Task: estimate the r²SCAN result for a (010) surface slab of ZrTiSi2 (slab thickness of about 14 Å, surface indexed in the ordered cell).
Answer: work function Φ 2.56 eV

Q: What does PBE give for the (010) face of PtNiGeSi (P21/m) (5.3 Å slab)?
A: The work function Φ is 4.64 eV.

Task: estimate the r²SCAN result for the (010) surface of Ca2Cu (Pnma) (6.2 Å film).
Answer: work function Φ 3.04 eV

Task: estimate the LDA result for the (001) face of Pd4Se (P-421c) (11.3 Å slab).
Answer: work function Φ 5.12 eV

Task: estimate the PBE result for the (100) face of RuCoGeSi (P21) (13.9 Å slab).
Answer: work function Φ 4.43 eV

Q: What does LDA give for the (11-20) face of GeSiC (P3m1) (9.9 Å slab)?
A: The work function Φ is 4.65 eV.

Q: What does PBE give for the (100) face of TiIrO4 (Cmmm) (6.4 Å slab)?
A: The work function Φ is 5.58 eV.

Q: What does PBEsol give for the (110) surface of B2 HfRu (Pm-3m) (6.8 Å film)?
A: The work function Φ is 4.50 eV.

Q: What does LDA give for the (100) face of Co3Ni2Si10 (C2/m) (11.0 Å slab)?
A: The work function Φ is 5.12 eV.

Task: estimate the PBE result for the (100) surface of CsFe2SiAs (I4mm) (7.3 Å film).
Answer: work function Φ 2.74 eV

Task: estimate the r²SCAN result for the (10-10) surface of ZrRu2 (P63/mmc) (8.9 Å film).
Answer: work function Φ 3.89 eV

Task: estimate the r²SCAN+SOC result for a (001) surface slab of NiSi (film thickness ~8 Å).
Answer: work function Φ 4.43 eV

Task: estimate the PBE result for the (010) face of SnPbSi3CGe4 (Cm) (7.8 Å slab).
Answer: work function Φ 4.23 eV

Task: estimate the r²SCAN result for a (111) film of Ag (about 12 Å thick).
Answer: work function Φ 4.51 eV

Q: What does r²SCAN give for the (110) face of TiCoCuAl (Pmm2) (6.5 Å slab)?
A: The work function Φ is 4.45 eV.

Task: estimate the PBEsol result for the (110) surface of MoFeCuMg (P4mm) (3.7 Å film).
Answer: work function Φ 4.15 eV

Measurements on Al (Fm-3m) find a work function of 4.2 eV (average value).
Task: estimate the r²SCAN+D3(BJ) result for the (311) face of Al (8.5 Å slab).
Answer: work function Φ 4.24 eV

Q: What does PBE give for the (101) surface of LaFe2P2 (I4/mmm) (10.7 Å film) (remark: doubtful)?
A: The work function Φ is 4.54 eV.

Measurements on Th (Fm-3m) find a work function of 3.35 eV (Richardson T^2 equation, thermionic emission).
Task: estimate the PBEsol result for the (110) face of Th (Fm-3m) (5.3 Å slab).
Answer: work function Φ 3.20 eV

Task: estimate the r²SCAN+rVV10 result for the (11-20) surface of NbSiC2 (R3m) (4.8 Å film).
Answer: work function Φ 4.28 eV

When Zr (P63/mmc) is measured, the work function is 4.13 eV (compact iodide-process wire after prolonged annealing, thermionic emission).
Q: What does PBEsol give for the (0001) face of alpha-Zr (12.8 Å slab)?
A: The work function Φ is 4.31 eV.

Q: What does PBEsol give for the (010) face of MnP-type PdSn (5.9 Å slab)?
A: The work function Φ is 4.38 eV.

Task: estimate the PBE result for the (11-20) face of Mn2SbBi (P-6m2) (6.3 Å slab).
Answer: work function Φ 4.24 eV

Q: What does WC give for the (110) surface of Fe2CoNi (P4/mmm) (4.1 Å film)?
A: The work function Φ is 4.72 eV.

Task: estimate the r²SCAN+rVV10 result for Nb substituting for Ti in a sheet of Ti3SnS8 (1 in 9).
Answer: work function Φ 5.84 eV

Experimentally, the (001) surface of Fe (Im-3m) has a work function of 4.4 eV ((001) face, approximate value).
Q: What does PBE give for the (001) face of bcc Fe (4.2 Å slab)?
A: The work function Φ is 3.78 eV.

Task: estimate the PBE result for substitutional Hf on the Ti site (HfTi) in a sheet of TiSe2 (doped with 14.3% hafnium).
Answer: work function Φ 5.33 eV

Q: What does PBE give for the (100) face of ZrGeTe (P4/nmm) (5.8 Å slab)?
A: The work function Φ is 4.30 eV.

Q: What does PBEsol give for a sheet of PdNb2SeS5 (remark: doubtful)?
A: The work function Φ is 5.45 eV.

Task: estimate the r²SCAN result for the (11-20) face of NbP (P-6m2) (4.9 Å slab).
Answer: work function Φ 4.37 eV

Q: What does PBE give for a (111) surface slab of ScPt3 (thickness ≈ 9 Å, Al substituted for the outermost Sc)?
A: The work function Φ is 5.05 eV.

Task: estimate the PBE+D3(BJ) result for a freestanding sheet of Hf2SSe2Te (Cm) (2 monolayers).
Answer: work function Φ 4.87 eV